DFT results

We ran PBE0@PBE on Bi substituting for Si in α-cristobalite SiO2 (P41212) (1 in 8) and found that its computed maximum gap around the Fermi energy is 4.241 eV, its computed E$_{gap}$ (HOMO-LUMO) is 2.372 eV, its total spin magnetic moment of the cell is 1 Bohr magnetons and its largest single-site spin moment (m$_{max}$) is 0.177 Bohr magnetons. Experiment gives undoped SiO2 (quartz, P3121) a band gap of 9.0 eV (approximate).

We ran mBJ on zinc-blende Si$_{0.5}$Ge$_{0.5}$ and found that its computed maximum gap around the Fermi energy is 1.257 eV and its computed E$_{gap}$ (HOMO-LUMO) is 1.257 eV. As measured, Si0.5Ge0.5 (alloy, amorphous) has an optical gap of 1.43 eV (film, hydrogenated a-Si,Ge:H, about 50 at.% Ge, magnetron sputtered, Tauc plot).

We ran PBE on Si substituting for In in InGaAl2O6 (R3) (1 in 4) and found that its computed maximum gap around the Fermi energy is 2.873 eV and its computed E$_{gap}$ (HOMO-LUMO) is 0.000 eV.

When a neutral As-on-Ga antisite (site 5 of 5) in Ga7AlAs8 (Pm) (32-atom cell) is calculated with r2SCAN, the computed maximum gap around the Fermi energy is 0.470 eV and the computed E$_{gap}$ (HOMO-LUMO) is 0.470 eV.

We ran HSE06@PBE on carbon incorporated on the nitrogen sublattice (CN) in GeSi$_2$N$_4$ (I$\bar{4}$2d, tetragonal) (sublattice concentration 1/16) (remark: doubtful) and found that its computed maximum gap around the Fermi energy is 2.260 eV.

When a neutral As vacancy (site 2 of 5) in GaAl5PAs5 (Pm) (24-atom cell) is calculated with RPBE, the computed maximum gap around the Fermi energy is 0.230 eV and the computed E$_{gap}$ (HOMO-LUMO) is 0.000 eV.

We ran HSE06 on Bi substituting for Se in YSeH (P-6m2) (1 in 8) and found that its computed maximum gap around the Fermi energy is 1.710 eV, its computed E$_{gap}$ (HOMO-LUMO) is 0.000 eV, its total spin magnetic moment of the cell is 0.981 Bohr magnetons and its largest single-site spin moment (m$_{max}$) is 0.343 Bohr magnetons.

When a neutral zinc antisite on the cadmium site (ZnCd) (next to 3 Se and 1 Te) in Cd$_2$Zn$_3$SeTe$_4$ (Cm, monoclinic) (30-atom host supercell) is calculated with HSE03, the computed maximum gap around the Fermi energy is 1.197 eV and the computed E$_{gap}$ (HOMO-LUMO) is 1.197 eV.